{"formula": "Sr2MnZn3Ge4", "sg": "P-4m2", "xc": "r²SCAN", "number of electrons in occupied 3d states per Mn atom": 5.5, "Mn 3d-band center vs. E_F (occupied states) [eV]": -3.57, "number of electrons in occupied 3d states per Zn atom": 10, "Zn 3d-band center vs. E_F (occupied states) [eV]": -7.80, "number of electrons in occupied 4s states per Ge atom": 1.7, "Ge 4s-band center vs. E_F (occupied states) [eV]": -8.63}
{"formula": "Mg31ZnO32", "sg": "Pm-3m", "xc": "r²SCAN", "number of electrons in occupied 3d states per Zn atom": 10, "mean energy of the filled zinc 3d states measured from the valence band edge [eV]": -4.13, "number of electrons in occupied 2p states per O atom": 5.5, "mean energy of the filled oxygen 2p states measured from the valence band edge [eV]": -1.97}
{"formula": "Na5Ce3O8", "sg": "R-3m", "xc": "r2SCAN+U", "number of electrons in occupied 5d states per Ce atom": 1.4, "Ce 5d-band center vs. E_F (occupied states) [eV]": -4.34, "number of electrons in occupied 4f states per Ce atom": 0.9, "Ce 4f-band center vs. E_F (occupied states) [eV]": -2.10, "number of electrons in occupied 2p states per O atom": 4.9, "O 2p-band center vs. E_F (occupied states) [eV]": -3.59}
{"formula": "KMoO3F", "sg": "P21/m", "xc": "r²SCAN", "number of electrons in occupied 3p states per K atom": 6.0, "mean energy of the filled potassium 3p states measured from the valence band edge [eV]": -10.15, "number of electrons in occupied 4d states per Mo atom": 3.3, "mean energy of the filled molybdenum 4d states measured from the valence band edge [eV]": -3.62, "number of electrons in occupied 2p states per O atom": 4.7, "mean energy of the filled oxygen 2p states measured from the valence band edge [eV]": -1.91}
{"formula": "Gd3Si2S8Cl", "sg": "C2/c", "xc": "r²SCAN", "number of electrons in occupied 5d states per Gd atom": 1.7, "number of electrons in occupied 4f states per Gd atom": 7.1, "mean energy of the filled gadolinium 4f states measured from the valence band edge [eV]": -4.50, "number of electrons in occupied 3p states per Si atom": 2.2, "number of electrons in occupied 3p states per S atom": 4.7, "mean energy of the filled sulfur 3p states measured from the valence band edge [eV]": -2.17}
{"formula": "Ba3YRu2O9", "sg": "P-3m1", "xc": "r²SCAN", "number of electrons in occupied 5p states per Ba atom": 5.9, "Ba 5p-band center vs. E_F (occupied states) [eV]": -12.07, "number of electrons in occupied 4d states per Y atom": 1.3, "Y 4d-band center vs. E_F (occupied states) [eV]": -3.99, "number of electrons in occupied 4d states per Ru atom": 5.7, "Ru 4d-band center vs. E_F (occupied states) [eV]": -4.37}
{"formula": "NiRhZn3", "sg": "Cmcm", "xc": "r²SCAN", "number of electrons in occupied 3d states per Ni atom": 9.1, "Ni 3d-band center vs. E_F (occupied states) [eV]": -1.67, "number of electrons in occupied 4d states per Rh atom": 8.8, "Rh 4d-band center vs. E_F (occupied states) [eV]": -2.57, "number of electrons in occupied 3d states per Zn atom": 10, "Zn 3d-band center vs. E_F (occupied states) [eV]": -7.50}
{"formula": "CrMn3Pt12", "sg": "P4/mmm", "xc": "r²SCAN", "number of electrons in occupied 3d states per Cr atom": 4.9, "Cr 3d-band center vs. E_F (occupied states) [eV]": -2.17, "number of electrons in occupied 3d states per Mn atom": 5.5, "Mn 3d-band center vs. E_F (occupied states) [eV]": -2.86, "number of electrons in occupied 5d states per Pt atom": 9.0, "Pt 5d-band center vs. E_F (occupied states) [eV]": -3.52}
{"formula": "SrAuIn5", "sg": "P4/mmm", "xc": "r²SCAN", "number of electrons in occupied 5d states per Au atom": 9.5, "Au 5d-band center vs. E_F (occupied states) [eV]": -5.40, "number of electrons in occupied 5s states per In atom": 1.3, "In 5s-band center vs. E_F (occupied states) [eV]": -5.26, "number of electrons in occupied 5p states per In atom": 2.0, "In 5p-band center vs. E_F (occupied states) [eV]": -3.04}
{"formula": "La6Ag2C", "sg": "P21/c", "xc": "r²SCAN", "number of electrons in occupied 2p states per C atom": 3.0, "C 2p-band center vs. E_F (occupied states) [eV]": -2.10}
{"formula": "ScMn2CP", "sg": "Cmcm", "xc": "r²SCAN", "number of electrons in occupied 3d states per Sc atom": 1.8, "number of electrons in occupied 3d states per Mn atom": 5.8, "Mn 3d-band center vs. E_F (occupied states) [eV]": -2.71, "number of electrons in occupied 2p states per C atom": 3.4, "C 2p-band center vs. E_F (occupied states) [eV]": -3.62, "number of electrons in occupied 3p states per P atom": 3.9}
{"formula": "C10H9N", "sg": "P21/c", "xc": "r2SCAN+rVV10", "number of electrons in occupied 2p states per C atom": 2.8, "mean energy of the filled carbon 2p states measured from the valence band edge [eV]": -4.62, "number of electrons in occupied 1s states per H atom": 0.7, "mean energy of the filled hydrogen 1s states measured from the valence band edge [eV]": -5.32, "number of electrons in occupied 2p states per N atom": 3.6, "mean energy of the filled nitrogen 2p states measured from the valence band edge [eV]": -3.26}
{"formula": "EuMgCd", "sg": "P-62m", "xc": "r²SCAN", "number of electrons in occupied 5d states per Eu atom": 2.1, "Eu 5d-band center vs. E_F (occupied states) [eV]": -1.61, "number of electrons in occupied 4f states per Eu atom": 6.9, "Eu 4f-band center vs. E_F (occupied states) [eV]": -0.39, "number of electrons in occupied 4d states per Cd atom": 9.9, "Cd 4d-band center vs. E_F (occupied states) [eV]": -9.04}
{"formula": "Ba2PtAu3In4", "sg": "P-4m2", "xc": "r²SCAN", "number of electrons in occupied 5s states per In atom": 1.4, "In 5s-band center vs. E_F (occupied states) [eV]": -5.47, "number of electrons in occupied 5p states per In atom": 2.3, "In 5p-band center vs. E_F (occupied states) [eV]": -2.78}
{"formula": "KLiCN2", "sg": "P2/c", "xc": "r²SCAN", "number of electrons in occupied 3p states per K atom": 6.0, "mean energy of the filled potassium 3p states measured from the valence band edge [eV]": -13.44, "number of electrons in occupied 2p states per C atom": 2.0, "mean energy of the filled carbon 2p states measured from the valence band edge [eV]": -4.83, "number of electrons in occupied 2p states per N atom": 4.1, "mean energy of the filled nitrogen 2p states measured from the valence band edge [eV]": -2.95}
{"formula": "CsK3ZnBi2", "sg": "P63/mmc", "xc": "r2SCAN+rVV10", "number of electrons in occupied 5p states per Cs atom": 6.0, "mean energy of the filled cesium 5p states measured from the valence band edge [eV]": -9.54, "number of electrons in occupied 3p states per K atom": 6.0, "mean energy of the filled potassium 3p states measured from the valence band edge [eV]": -14.76, "number of electrons in occupied 3d states per Zn atom": 10, "mean energy of the filled zinc 3d states measured from the valence band edge [eV]": -6.92}
{"formula": "BC9N2Br2Cl5F2", "sg": "P-1", "xc": "r2SCAN+rVV10", "number of electrons in occupied 2p states per B atom": 1.0, "mean energy of the filled boron 2p states measured from the valence band edge [eV]": -7.00, "number of electrons in occupied 2p states per C atom": 2.4, "mean energy of the filled carbon 2p states measured from the valence band edge [eV]": -5.70, "number of electrons in occupied 2p states per N atom": 3.5, "mean energy of the filled nitrogen 2p states measured from the valence band edge [eV]": -6.08}
{"formula": "LaY2Pd2", "sg": "P4/mbm", "xc": "r²SCAN", "number of electrons in occupied 5d states per La atom": 2.5, "La 5d-band center vs. E_F (occupied states) [eV]": -1.68, "number of electrons in occupied 4f states per La atom": 0.1, "La 4f-band center vs. E_F (occupied states) [eV]": -1.84, "number of electrons in occupied 4d states per Y atom": 1.8, "Y 4d-band center vs. E_F (occupied states) [eV]": -2.01}
{"formula": "RbLiBe2Cl6", "sg": "R-3", "xc": "r2SCAN+rVV10", "number of electrons in occupied 4p states per Rb atom": 6.0, "mean energy of the filled rubidium 4p states measured from the valence band edge [eV]": -8.04, "number of electrons in occupied 3p states per Cl atom": 5.5, "mean energy of the filled chlorine 3p states measured from the valence band edge [eV]": -1.15}
{"formula": "Hg(HF)2(AsF6)2", "sg": "P-1", "xc": "r2SCAN+rVV10", "number of electrons in occupied 1s states per H atom": 0.2, "mean energy of the filled hydrogen 1s states measured from the valence band edge [eV]": -5.69, "number of electrons in occupied 2p states per F atom": 5.5, "mean energy of the filled fluorine 2p states measured from the valence band edge [eV]": -1.96}
{"formula": "La6Bi2SbSe3", "sg": "C2/m", "xc": "r2SCAN+rVV10", "number of electrons in occupied 5d states per La atom": 2.0, "number of electrons in occupied 4f states per La atom": 0.2, "La 4f-band center vs. E_F (occupied states) [eV]": -2.00, "number of electrons in occupied 6s states per Bi atom": 1.5, "Bi 6s-band center vs. E_F (occupied states) [eV]": -10.78, "number of electrons in occupied 6p states per Bi atom": 3.6}
{"formula": "C15H12ClF2N3O3", "sg": "P-1", "xc": "r2SCAN+rVV10", "number of electrons in occupied 2p states per C atom": 2.5, "mean energy of the filled carbon 2p states measured from the valence band edge [eV]": -5.80, "number of electrons in occupied 1s states per H atom": 0.7, "mean energy of the filled hydrogen 1s states measured from the valence band edge [eV]": -5.66, "number of electrons in occupied 2p states per O atom": 4.4, "mean energy of the filled oxygen 2p states measured from the valence band edge [eV]": -3.99}
{"formula": "Ba4As2S", "sg": "I-42d", "xc": "r2SCAN+rVV10", "number of electrons in occupied 5p states per Ba atom": 6.0, "mean energy of the filled barium 5p states measured from the valence band edge [eV]": -13.14, "number of electrons in occupied 4s states per As atom": 1.8, "mean energy of the filled arsenic 4s states measured from the valence band edge [eV]": -8.71, "number of electrons in occupied 4p states per As atom": 5.0, "mean energy of the filled arsenic 4p states measured from the valence band edge [eV]": -0.78}
{"formula": "SrLaAuSi3", "sg": "Fmmm", "xc": "r²SCAN", "number of electrons in occupied 3p states per Si atom": 3.2, "Si 3p-band center vs. E_F (occupied states) [eV]": -3.24}